Calculated properties

With r²SCAN+rVV10, we obtain for the TiN/o-Hf0.5Zr0.5O2/TiN stack in short circuit ((001)-oriented Pca2_1 film, Ti-terminated (111) electrodes) (8 cation planes thick, ordered alloy, rock-salt TiN strained to fit the film, abrupt single-domain model, polarization counted from cubic fluorite, with 1/2 O removed and 1/2 N added for each outermost cation at its top interface, polarized toward the top interface, at the interface that the polarization points away from) (remark: not checked against measurements; the film became distorted at an interface) a number of contacts from film O to electrode Ti, normalized by interface area of 22.7 per nm², a minimum d(O–Ti) across the interface (film O, electrode Ti) of 2.08 Å, a mean contact distance between the film's oxygen and the electrode's titanium atoms of 2.16 Å, a number of contacts from film Zr to electrode Ti, normalized by interface area of 13.9 per nm², a minimum d(Zr–Ti) across the interface (film Zr, electrode Ti) of 2.89 Å and a mean contact distance between the film's zirconium and the electrode's titanium atoms of 3.47 Å.